{"compound": "MgCd3Zn2S6", "space_group": "P3m1", "system": "-3% biaxial strain in the (11-20) plane, other dimensions held", "method": "revM06", "calculated minimum direct energy gap [eV]": 4.079}
{"compound": "CuAg7", "space_group": "C2/m", "method": "DFT (r2SCAN)", "formation energy [eV per atom]": 0.04}
{"compound": "Ti3ZnLi2O8", "space_group": "P2_13", "system": "-0.8% biaxial strain in the (001) plane", "method": "DFT (r2SCAN)", "mass density [g/cm³]": 4.038, "nearest-neighbor distance averaged over all atoms [Å]": 1.914, "minimum first-shell coordination distance d_min of Ti [Å]": 1.855, "first-shell Ti bond distance (max.) [Å]": 2.081, "strain component in the direction normal to (001) [%]": 0.856, "experimental value": "unstrained Ti3ZnLi2O8 (ordered spinel, P4332): density 3.97 g/cm³ (X-ray density)"}
{"compound": "Zr5N4", "space_group": "I4/m", "method": "DFT (PBEsol)", "calculated bandgap [eV]": 0.00}
{"compound": "ZnPdCs2Br6", "space_group": "I4/mmm", "method": "DFT (r2SCAN)", "formation energy [eV per atom]": -1.37}
{"compound": "C4H10Cl2N10Zn", "space_group": "C2/c", "system": "at 12 GPa", "method": "hybrid DFT (HSE06)", "remark": "doubtful", "hole conductivity effective mass (directional harmonic mean) [m₀]": 2.710}
{"compound": "SnHg2SiP4", "space_group": "Aem2", "method": "CAM-B3LYP", "remark": "doubtful: it includes the strain energy of another functional's geometry", "configurational energy (I-4 ordering taken as zero) [meV atom⁻¹]": 31.83}
{"compound": "CoWTaTi", "space_group": "F-43m", "method": "rSCAN", "volume per atom [Å³/atom]": 14.9}
{"compound": "K5CsSb2", "space_group": "P3m1", "method": "PET-OMAD-S (machine-learned potential)", "remark": "without LO-TO splitting", "ω_max(Γ) [cm^-1]": 126}
{"compound": "GaNiIrMg", "space_group": "F-43m", "method": "PET-OMat-S (machine-learned potential)", "remark": "without LO-TO splitting", "ω_max(Γ) [cm^-1]": 327}
{"compound": "In6Ag2AuPd", "space_group": "P2", "method": "DFT (PBEsol)", "calculated bandgap [eV]": 0.00}
{"compound": "Zn2Pb3Te5", "space_group": "R-3m", "method": "DFT (LDA)", "remark": "doubtful: it includes the strain energy of another functional's geometry", "formation energy [eV per atom]": -0.23}
{"compound": "Nb2Sn3S10", "space_group": "C2/m", "method": "PET-OMat-S+D3(BJ) (machine-learned potential)", "volume per atom [Å³/atom]": 21.7}
{"compound": "Zn2Mg2CdSeTe4", "space_group": "Cm", "method": "hybrid DFT (HSE06)", "calculated bandgap [eV]": 1.72}
{"compound": "Ga2NiS4", "space_group": "C2/m", "method": "LDA (VWN)", "magnetic moment [Bohr magnetons per atom]": 0.00}
{"compound": "C4H5NO3", "space_group": "P2_12_12_1", "system": "at 2 GPa", "method": "rVV10", "remark": "doubtful", "conduction-band effective mass [m₀]": 5.89}
{"compound": "InOsHf2", "space_group": "P4/mmm", "method": "HSE12", "remark": "doubtful", "density of electronic states g(E) within roughly 0.2 eV on either side of the Fermi level [states/eV per atom]": 0.521, "Fermi-surface average of vF [10⁵ m/s]": 4.054}
{"compound": "Ti2ZrHfSi8", "space_group": "Pm", "system": "+0.8% biaxial strain in the (100) plane", "method": "DFT (r2SCAN)", "first-shell Zr bond distance (max.) [Å]": 2.894, "strain component in the direction normal to (100) [%]": -0.465}
{"compound": "Hf5C4S", "space_group": "R-3m", "method": "DFT (r2SCAN)", "calculated bandgap [eV]": 0.00}
{"compound": "VS2H", "space_group": "R3m", "method": "r²SCAN+D3(BJ)", "calculated minimum direct energy gap [eV]": 2.183}
{"compound": "NiFe2W", "space_group": "P4/mmm", "system": "+1.6% biaxial strain in the (001) plane, other dimensions held", "method": "DFT (PBEsol)", "half-trace of the in-plane stress tensor (compression negative) [GPa]": 9.042}
{"compound": "SnNiPt2", "space_group": "P4/mmm", "method": "PBEsol+SOC", "calculated bandgap [eV]": 0.00}
{"compound": "Ga2In2AsSb3", "space_group": "R-3m", "method": "optPBE-vdW", "formation energy [eV per atom]": 0.01}
{"compound": "Pb2GeSiP4", "space_group": "I-4", "method": "SCAN", "remark": "doubtful: it includes the strain energy of another functional's geometry", "formation energy [eV per atom]": 0.05}
{"compound": "BiCs4PO5", "space_group": "Cm", "method": "hybrid DFT (HSE06)", "calculated minimum direct energy gap [eV]": 2.708, "median optical transition energy [eV]": 8.600}
{"compound": "C20H28Br2O4", "space_group": "P21/c", "system": "at 2 GPa", "method": "HSE06+D3", "a-axis lattice constant [Å]": 6.688, "unit-cell parameter b [Å]": 13.11, "cell parameter along the c axis [Å]": 11.11, "mass density [g/cm³]": 1.794, "nearest-neighbor distance averaged over all atoms [Å]": 1.189, "minimum first-shell coordination distance d_min of Br [Å]": 1.868}
{"compound": "ZnMn2C", "space_group": "R-3m", "method": "PBEsol+DMFT", "maximum dynamically screened moment of a d shell in the paramagnetic state [Bohr magnetons]": 1.851, "max. d-shell μ_inst [Bohr magnetons]": 2.559}
{"compound": "Bi4InSe7", "space_group": "P-3m1", "system": "-2% biaxial strain in the (0001) plane", "method": "r²SCAN+D3(BJ)", "calculated bandgap [eV]": 0.00}
{"compound": "Zn2PbCaO2S2", "space_group": "P3m1", "method": "r²SCAN+rVV10", "calculated minimum direct energy gap [eV]": 2.770}
{"compound": "Y6WS12", "space_group": "R-3", "system": "-0.8% biaxial strain in the (0001) plane", "method": "MACE-MPA-0 (machine-learned potential)", "strain energy [meV atom⁻¹]": 0.970, "half-trace of the in-plane stress tensor (compression negative) [GPa]": -0.831}
{"compound": "Sn2IrMg", "space_group": "Cmcm", "method": "DFT (r2SCAN)", "formation energy [eV per atom]": -0.36}
{"compound": "CdLiLaAs2", "space_group": "P3m1", "method": "RPA@r²SCAN", "formation energy [eV per atom]": -0.99}